DFT results

Task: estimate the AM05 result for barium lead titanium oxide (BaPbTi2O6) (space group Pmm2, No. 25) ((100) plane strained biaxially by +3%, remaining dimensions unchanged) (remark: doubtful: it relaxed to a cell whose proportions differ from the given one's by over 8%).
Answer: mh* (harmonic average over directions) 1.181 m₀, strain energy per atom 13.31 meV/atom and average in-plane normal stress (+ tensile, − compressive) 5.321 GPa

Q: What does DFT (PBE) give for strontium scandium niobium oxide (Sr2ScNbO6) (space group P4/mmm, No. 123)?
A: The mh* (harmonic average over directions) is 1.478 m₀.

Q: What does DFT (PBEsol) give for Ga3AlP4 (space group Amm2)?
A: The mh* (harmonic average over directions) is 0.235 m₀.

Q: What does optB88-vdW give for molybdenum tungsten sulfide (MoWS4) (space group P-6m2, No. 187) ((0001) plane strained biaxially by +1.6%, remaining dimensions unchanged)?
A: The mh* (harmonic average over directions) is 0.687 m₀.